{"compound": "rhombohedral ScInSe2", "space_group": "R3m, no. 160", "system": "Sb replacing Se (Sb_Se) (site 1 of 2), 1 out of 26", "method": "PBEsol", "DOS within ~0.4 eV of E_F [states/eV per atom]": 0.119}
{"compound": "monoclinic Ge5Si2C9", "space_group": "Pm, no. 6", "method": "HSE06", "DOS within ~0.4 eV of E_F [states/eV per atom]": 0.116}
{"compound": "hexagonal TiHf8", "space_group": "P6/mmm, no. 191", "method": "OFR2", "DOS within ~0.4 eV of E_F [states/eV per atom]": 0.947}
{"compound": "monoclinic V3CrMn", "space_group": "C2/c, no. 15", "method": "LDA", "DOS within ~0.4 eV of E_F [states/eV per atom]": 0.788}
{"compound": "rhombohedral Mg2InN", "space_group": "R-3m, no. 166", "system": "neutral vacancy on the Mg sublattice (V_Mg), supercell of 28 atoms", "method": "PBEsol", "remark": "doubtful", "DOS within ~0.4 eV of E_F [states/eV per atom]": 0.260}
{"compound": "monoclinic Co6NiCu5", "space_group": "Pm, no. 6", "system": "Fe replacing Co (Fe_Co) (site 3 of 6), 1 out of 12", "method": "GAM", "DOS within ~0.4 eV of E_F [states/eV per atom]": 1.016, "near-E_F spin polarization [%]": -71.74, "total magnetic moment per cell [μB]": 23.82, "max. atomic spin moment m_s [μB]": 2.894}
{"compound": "tetragonal MgSc5Zn4", "space_group": "P4/mmm, no. 123", "system": "Zr replacing Sc (Zr_Sc) (site 3 of 3), 1 out of 20", "method": "PBEsol", "DOS within ~0.4 eV of E_F [states/eV per atom]": 0.891}
{"compound": "rhombohedral TaWS4", "space_group": "R3m, no. 160", "system": "Bi replacing S (Bi_S) (site 4 of 4), 1 out of 16", "method": "r2SCAN+D3(BJ)", "DOS within ~0.4 eV of E_F [states/eV per atom]": 0.248}
{"compound": "tetragonal La2Ir4CuSi3", "space_group": "P-4m2, no. 115", "system": "neutral vacancy on the Ir sublattice (V_Ir) (site 1 of 3), supercell of 30 atoms", "method": "HSE06", "DOS within ~0.4 eV of E_F [states/eV per atom]": 0.436}
{"compound": "trigonal Sn4Ge11Si", "space_group": "P3m1, no. 156", "method": "HSE06", "DOS within ~0.4 eV of E_F [states/eV per atom]": 0.079}
{"compound": "cubic TiTaCr4", "space_group": "F-43m, no. 216", "system": "Hf replacing Ti (Hf_Ti), 1 out of 4", "method": "PBEsol", "DOS within ~0.4 eV of E_F [states/eV per atom]": 0.770}
{"compound": "trigonal Ta2TiSi3C6", "space_group": "P3m1, no. 156", "system": "neutral Si-on-Ta antisite defect (Si_Ta) (site 2 of 2), supercell of 36 atoms", "method": "PBEsol", "DOS within ~0.4 eV of E_F [states/eV per atom]": 0.249}
{"compound": "orthorhombic dicobalt germanide", "space_group": "Pnma, no. 62", "method": "r²SCAN", "DOS within ~0.4 eV of E_F [states/eV per atom]": 0.767, "near-E_F spin polarization [%]": -44.20, "max. atomic spin moment m_s [μB]": 1.199}
{"compound": "ScMo2Al4", "space_group": "I4/mmm", "system": "neutral C interstitial, 28-atom cell", "method": "r²SCAN", "DOS within ~0.4 eV of E_F [states/eV per atom]": 0.414}
{"compound": "tetragonal Ta4AlGe", "space_group": "I422, no. 97", "method": "vdW-DF2", "DOS within ~0.4 eV of E_F [states/eV per atom]": 0.628}
{"compound": "orthorhombic Hf3Co3Ga", "space_group": "Cmcm, no. 63", "system": "neutral vacancy on the Co sublattice (V_Co) (9-fold site), supercell of 42 atoms", "method": "PBEsol", "DOS within ~0.4 eV of E_F [states/eV per atom]": 0.865}
{"compound": "tetragonal Mn3Pd12Sb", "space_group": "P4/mmm, no. 123", "system": "neutral vacancy on the Pd sublattice (V_Pd) (site 4 of 5), supercell of 32 atoms", "method": "r²SCAN", "DOS within ~0.4 eV of E_F [states/eV per atom]": 0.643, "near-E_F spin polarization [%]": -7.95, "total magnetic moment per cell [μB]": 29.12, "max. atomic spin moment m_s [μB]": 4.332}
{"compound": "Co3Al3Si", "space_group": "R-3m", "method": "rMS-RPBEl", "DOS within ~0.4 eV of E_F [states/eV per atom]": 0.406, "near-E_F spin polarization [%]": 18.88, "max. atomic spin moment m_s [μB]": 0.439}
{"compound": "trigonal HgGeSe", "space_group": "P3m1, no. 156", "system": "Ga replacing Hg (Ga_Hg), 16.7% Ga substitution", "method": "LDA", "DOS within ~0.4 eV of E_F [states/eV per atom]": 0.282}
{"compound": "Y2Co3Ge", "space_group": "P63/mmc", "system": "neutral Ge vacancy, 36-atom cell", "method": "r2SCAN+rVV10", "DOS within ~0.4 eV of E_F [states/eV per atom]": 0.717, "near-E_F spin polarization [%]": -36.12, "total magnetic moment per cell [μB]": 19.65, "max. atomic spin moment m_s [μB]": 1.509}
{"compound": "monoclinic Sr2N2I", "space_group": "C2/c, no. 15", "method": "LDA", "DOS within ~0.4 eV of E_F [states/eV per atom]": 0.419}
{"compound": "rhombohedral Ti2Nb4Co7", "space_group": "R3m, no. 160", "method": "PBEsol", "DOS within ~0.4 eV of E_F [states/eV per atom]": 1.255, "near-E_F spin polarization [%]": -5.40, "max. atomic spin moment m_s [μB]": 0.746}
{"compound": "trigonal Zr6IrSb2", "space_group": "P31m, no. 157", "method": "HISS", "DOS within ~0.4 eV of E_F [states/eV per atom]": 0.509}
{"compound": "orthorhombic Mg8Pt2Bi3", "space_group": "Cmmm, no. 65", "system": "neutral vacancy on the Bi sublattice (V_Bi) (11-fold site), supercell of 26 atoms", "method": "LDA", "DOS within ~0.4 eV of E_F [states/eV per atom]": 0.341}